Relaxed structures from a DFT study of the aqueous cleavage of the Si-O bond of Si(OSiH3)(OH)2-OSiH3 (a cluster model of SiO2) by HF with H3PO4; 3 further explicit waters, its parts already together

They can include metastable forms and fragments. Learned potentials proposed many of the starting structures.

The products' complex (1 F, 18 H, 11 O, 1 P and 3 Si atoms, singlet), relaxed in B3LYP-D4 in a continuum of water:
34
pbc="F F F"
O 0.068 2.406 -1.577
Si 1.116 2.963 -0.458
O 0.343 3.366 0.909
O 2.33 1.935 -0.242
Si 3.068 0.46 -0.171
O 0.511 -0.058 -2.277
Si 1.175 -1.008 -3.461
F 1.742 4.342 -0.981
O -1.218 -0.76 -0.397
P -1.932 0.364 0.289
O -2.31 1.566 -0.646
O -3.319 -0.038 0.872
O -1.049 1.007 1.424
O -0.7 -2.739 1.433
O -3.291 -2.24 2.177
O 0.284 -0.627 2.851
H 0.297 1.528 -2.005
H -0.215 2.655 1.291
H 4.224 0.592 0.745
H 2.128 -0.554 0.351
H 3.543 0.08 -1.52
H 0.12 -1.566 -4.344
H 1.945 -2.128 -2.865
H 2.074 -0.127 -4.239
H -0.115 -0.43 -1.593
H -0.794 -2.177 0.627
H -1.515 1.993 -1.074
H -3.347 -2.093 3.134
H 0.073 -1.498 2.431
H -0.287 -3.569 1.152
H -3.334 -0.917 1.413
H -2.374 -2.57 2.012
H 1.241 -0.512 2.742
H -0.481 0.356 1.996

The reactants' complex (1 F, 18 H, 11 O, 1 P and 3 Si atoms, singlet), relaxed in B3LYP-D4 in a continuum of water:
34
pbc="F F F"
O -1.294 -2.212 0.903
Si -1.087 -0.758 0.204
O -0.647 0.386 1.294
O 0.029 -0.807 -0.96
Si 0.749 -1.533 -2.251
O -2.48 -0.246 -0.463
Si -4.133 -0.394 -0.462
F 1.253 -3.139 0.884
O 2.696 3.375 -0.789
P 1.899 2.018 -0.585
O 0.765 2.395 0.433
O 1.25 1.812 -1.988
O 2.773 0.9 -0.149
O 2.46 -1.186 1.529
O 0.743 -0.258 3.477
O -1.318 1.856 -2.249
H -0.466 -2.737 0.991
H -0.191 0.12 2.139
H 2.216 -1.477 -2.082
H 0.307 -2.946 -2.334
H 0.353 -0.824 -3.489
H -4.658 -0.089 0.889
H -4.504 -1.775 -0.849
H -4.653 0.576 -1.449
H 0.98 0.493 4.047
H 3.346 3.575 -0.092
H 0.211 1.626 0.783
H 0.231 1.836 -2.052
H 1.948 -0.818 2.286
H 1.798 -2.273 1.132
H 2.518 -0.452 0.861
H 0.388 -0.937 4.074
H -1.791 1.188 -1.718
H -1.69 2.707 -1.967
